Q: What does B2GP-PLYP-D3(BJ)//ωB97X-D3(BJ) give for O⁻ formation from gaseous SO2Cl2 by electron-induced ion-pair dissociation, leaving SOCl2⁺ (remark: not checked against measurements)?
A: The thermodynamic threshold energy at 0 K is 13.28 eV.